Simulation summary

ωB97M-V//r2SCAN+rVV10 predicts that butanal adsorbed on amorphous HfO2 with 6.7 OH per nm² (coverage 0.84 per nm², intact) (remark: not checked against measurements; one small patch, and a learned potential made the glass; a bond of the surface opens) has an adsorption energy (negative if bound) of -1.19 eV.
LAK on r2SCAN geometries predicts that an O atom (bonded to 2 Ga and 1 Zn; 3.24 Å from the defect) at an O vacancy holding one H (charge -1; as H on metal; the missing O was bonded to 1 In, 1 Ga and 2 Zn; nearest metals Ga at 1.7 Å, Zn at 1.9 Å, In at 2.4 Å, Zn at 2.5 Å and Ga at 3.5 Å) in InGaZnO4 quenched into the amorphous state at 3 K ps⁻¹ (remark: such values missed their lab check; a learned potential made the glass; it may ionize in a larger cell; metals trap two of the electrons, and in HSE06 such forms are almost never as stable as charge +1) has a quadrupole coupling C_Q of ¹⁷O of 4.04 MHz.
CCSD(T)//PBE0-D3(BJ) gives the gas-phase reaction SnMe3(NHMe) → SnMe3 + NHMe (remark: not checked against measurements) a bond dissociation enthalpy at 298 K of 295.3 kJ/mol.
RPBE on PBEsol geometries predicts that Mo-site In at an edge dislocation with b ∥ ⟨100⟩ in Mo in Im-3m (Burgers vector ⟨100⟩, line along ⟨011⟩, glide plane (011), one defect per 8.9 Å of line) (remark: the same calculation in r2SCAN missed its lab check in other metals) has a binding energy to the dislocation (positive if they attract) of 1.45 eV.
r2SCAN on r2SCAN+rVV10 geometries gives a surface Ti atom (bonded to 5 N, and to F of the adsorbate; 0.2 Å above the adsorbate-free surface's top heavy atom) beside the adsorbed product of the step MoF6 → MoF5* + F* on clean TiN(100) (coverage 0.86 per nm²) (remark: the program warned about the relaxation's electronic state; may be in another magnetic state; the product may have lower forms; may include a change of magnetic state) a Bader charge of Ti (with the core hole, counting its charge) of 1.64 e and a local spin moment of Ti (with the core hole) of 1.72 μB.
ωB97M-V//ωB97X-D3(BJ) gives the gas-phase ion-pair formation e⁻ + CH2Ph → Ph⁺ + CH2⁻ + e⁻ (parent molecule: benzyl radical) (remark: not checked against measurements) a thermochemical threshold energy at 0 K of 12.73 eV.
ωB97M-V/C-PCM//B3LYP-D4 gives the cleavage of the Ge-H bond in Ge(GeH3)2(OH)-H (Ge cluster model) by aqueous OH⁻ (3 further explicit waters, etchant at 1 mol/L, an alternative to the lowest path found, associative path) (remark: this method missed its lab check; ωB97M-V's barriers for Ge and SiGe are far above those from measured etch rates) a Gibbs energy barrier at 25 °C (largest rise from the reactants or any minimum reached first) of 100.3 kJ/mol.
ωB97M-V//ωB97X-D3(BJ) gives the gas-phase oxidative addition MoCl4 + N2H4 → Mo(NH2)2Cl4 (remark: this method missed its lab check on transition metals' reaction enthalpies; the path may end in a higher isomer of the product) a reaction enthalpy at 298 K of -40.3 kJ/mol, a Gibbs energy of reaction at 100 °C and 1 bar of 29.5 kJ/mol, a Gibbs energy of reaction at 200 °C and 1 bar of 47.7 kJ/mol, a Gibbs energy of reaction at 300 °C and 1 bar of 65.4 kJ/mol and a Gibbs energy of reaction at 400 °C and 1 bar of 82.8 kJ/mol.
GGA-PBEsol predicts that the band of the antisymmetric N-H stretch of weakly hydrogen-bonded NH2 bonded to Si (3 modes per cell) at the reacting site before the step N-H* + Si(nPr)Cl3 → N-Si(nPr)Cl2* + HCl on β-Si3N4(0001) with 6.0 NH2 and 6.0 NH per nm² (1.5 nm² cell) has a mean length of the stretching bonds of 1.023 Å.
r²SCAN predicts that a Co interstitial (Co_i) in corundum (Al2O3) (net spin 0 μB at charge +3 and 1 μB at charge +2, in a metastable form at charge +2) (remark: such barriers missed their lab check, and real ones can be far lower) has a classical capture barrier from the configuration-coordinate curves (hole capture at charge +2) of 0.03 eV and a Marcus capture barrier (hole capture at charge +2) of 0.02 eV.
harmonic transition-state theory on r2SCAN+rVV10//rev-vdW-DF2 predicts that the reaction Ir(acac)(CO)2* + O* → Ir(CO)2* + CH3C(O)2CHC(CH3)O* on Ir(211) (acac: acetylacetonate) (remark: the same calculation in rev-vdW-DF2 missed its lab check on barriers; the saddle is only one stage's, and another may be higher; DFT didn't follow the whole path; the saddle is mainly another motion than the bond's breaking) has a log10 of the forward rate constant in s⁻¹ (200 °C, per site at unit coverages) of -14.8, a log10 of the forward rate constant in s⁻¹ (300 °C, per site at unit coverages) of -10.3, a log10 of the forward rate constant in s⁻¹ (400 °C, per site at unit coverages) of -7.1 and a log10 of the backward rate constant in s⁻¹ (300 °C, per site at unit coverages) of -3.7.
harmonic transition-state theory on r2SCAN+rVV10//rev-vdW-DF2 predicts that CH2CCH2* → CH2CCH* + H* on Cu(111) (remark: the same calculation in rev-vdW-DF2 missed its lab check on barriers) has a log10 of the forward rate constant in s⁻¹ (200 °C) of 4.1, a log10 of the forward rate constant in s⁻¹ (300 °C) of 5.7, a log10 of the forward rate constant in s⁻¹ (400 °C) of 6.9, a log10 of the backward rate constant in s⁻¹ (300 °C, per site at unit coverages) of 4.0 and a log10 of the reaction probability per collision from the gas (300 °C) of -2.8.
r²SCAN predicts that the Σ61 (954)[-111] symmetric tilt grain boundary in fcc Rh has a shortest Rh-Rh distance of 2.49 Å.
scalar-relativistic r2SCAN gives a free pair of neutral indium and barium atoms (lowest electronic state found) a highest occupied orbital energy (1.4 Å apart) of -2.96 eV, a highest occupied orbital energy (1.5 Å apart) of -2.93 eV, a highest occupied orbital energy (1.6 Å apart) of -2.88 eV, a highest occupied orbital energy (1.8 Å apart) of -2.74 eV, a highest occupied orbital energy (2 Å apart) of -2.57 eV and a highest occupied orbital energy (2.2 Å apart) of -2.40 eV.
scalar-relativistic PBE0 predicts that a free pair of neutral palladium and cesium atoms (lowest electronic state found, relative to the separate atoms) (remark: not checked against measurements) has an interaction energy (0.35 Å apart) of 9253.3 eV, an interaction energy (0.4 Å apart) of 6428.0 eV, an interaction energy (0.45 Å apart) of 4654.2 eV, an interaction energy (0.5 Å apart) of 3449.2 eV, an interaction energy (0.6 Å apart) of 1949.3 eV and an interaction energy (0.7 Å apart) of 1132.2 eV.
PBE0-D3(BJ)//ωB97X-D3(BJ) predicts that the process SnH2(AsH3)(g) + e⁻ → SnH(AsH3)(g) + H⁺(g) + 2e⁻ (remark: not checked against measurements) has a thermochemical threshold energy at 0 K of 16.21 eV.